{"formula": "tetragonal ordered Hf₀.₅Zr₀.₅S₂", "sg": "I4̄m2, No. 119", "xc": "DFT (PBE)", "mean atomic volume [Å^3/atom]": 24.2}
{"formula": "rhombohedral ZrSi₃C₂Ge₂", "sg": "R3m, No. 160", "case": "under 12 GPa pressure", "xc": "DFT (PBEsol)", "mean atomic volume [Å^3/atom]": 13.6}